LDA gives Cd2Hg4STe5 in #156 (remark: doubtful: it includes the strain energy of another functional's geometry) a ΔH_f of -0.2 eV/atom.
rigid-ion Morse (force field) gives Sn3SiO8 in R-3 a lowest q = 0 optical phonon frequency ν_opt (minus sign if imaginary) of 110.0 1/cm.
OFR2 gives Hf2Si in I4/mcm a ΔH_f of -0.8 eV/atom. Experiment gives Hf2Si (I4/mcm) a formation enthalpy of -190 kJ/mol (298 K).
HSE06 gives MnZrF6 in Fm-3m (on the lattice of MnTiF6) (remark: without LO-TO splitting) a maximum zone-center phonon frequency (no LO-TO splitting) of 745 1/cm.
HSE12 gives L12 Al3Y a theoretical VBM–CBM gap of 0.0 eV.
BLYP predicts that MgCdZn2Se2S2 in #5 has a directionally averaged hole effective mass (harmonic mean) of 0.364 m_e, a maximum phonon frequency at Γ (simulation cell) of 324.6 1/cm and an enthalpy of mixing ΔH_mix from the I-42m end members MgCdZn2Se4 and MgCdZn2S4 of 2.616 meV per atom.
PET-MAD-S 1.6 (machine-learned potential) predicts that LaAg2Ga2 in #139 (remark: without LO-TO splitting) has a maximum zone-center phonon frequency (no LO-TO splitting) of 210 1/cm.
MS1 predicts that Na3Ag3As2 in #166 has a volume per atom of 23 Å3/atom.
r2SCAN predicts that Ag2InSnSb2 in #160 (-2.25% [0001] uniaxial strain, lateral dimensions fixed) has a density of states N(E) averaged over approximately E_F ± 0.2 eV of 0.351 states/eV per atom, an E(ε) − E(0) of 2.965 meV per atom and an axial stress under uniaxial loading (tensile positive) of -1.692 GPa.
PET-OMat-S (machine-learned potential) gives Zr3AgAu5Al3 in Imm2 a volume per atom of 18 Å3/atom.
MS-PBEl gives Ba2HfOS3 in #71 a CBM effective mass of 0.63 m_e.
PET-OMat-S (machine-learned potential) gives epsilon-FeSi-type nickel monosilicide (-2.4% uniaxial strain parallel to [111]) an E(ε) − E(0) of 2.919 meV per atom and an axial stress under uniaxial loading (tensile positive) of -3.441 GPa.
r2SCAN predicts that TaSi in #62 (-1% uniaxial strain parallel to [001]) has a volume per atom of 15 Å3/atom.
PBEsol predicts that Co3PtMn4 in #229 has a C44 of 134.8 GPa, a largest local magnetic moment (spin contribution) of 3.059 μB, a ν_H of 0.291, a longitudinal sound velocity v_l (polycrystalline) of 5.853 km/s, a transverse wave speed c_T in a polycrystalline solid of 3.177 km/s and a Debye temperature derived from elastic moduli of 460.0 K.
LDA predicts that LiTaPtCd in F-43m has a directionally averaged hole effective mass (harmonic mean) of 0.340 m_e.
GW (G0W0@HSE06) predicts that ilmenite-type zinc metatitanate in #148 has a theoretical VBM–CBM gap of 5.4 eV. In experiments on it, the band gap is 3.1 eV.
AM05 gives Mg6NPSb2 in Fm-3m (remark: doubtful: it includes the strain energy of another functional's geometry) a ΔH_f of -0.6 eV/atom.
PBEsol predicts that MgB2C2 in Pnnm (at 5 GPa) has a volume per atom of 9 Å3/atom.
PBEsol predicts that KIBr2 in P63/mmc has a ΔH_f of -1.1 eV/atom.
SOGGA11 gives Ga2NP in #156 (keeping the Ga2NAs lattice) a lowest q = 0 optical phonon frequency ν_opt (minus sign if imaginary) of 13.97 1/cm.
optB86b-vdW predicts that AlGeTe2 in #166 has a volume per atom of 26 Å3/atom.
PBEsol gives CaMg5Bi4 in #164 (remark: without LO-TO splitting) a maximum zone-center phonon frequency (no LO-TO splitting) of 233 1/cm.
AM05 gives Sr2Ag2NiO2Se2 in #139 a total magnetic moment per atom of 0.0 μ_B/atom.
PBEsol gives Hf2Ti2C3 in #139 a C33 of 379.3 GPa, a C44 of 124.3 GPa, a ν_H of 0.228, a longitudinal sound velocity v_l (polycrystalline) of 6.542 km/s, a transverse wave speed c_T in a polycrystalline solid of 3.885 km/s and a Debye temperature derived from elastic moduli of 548.8 K.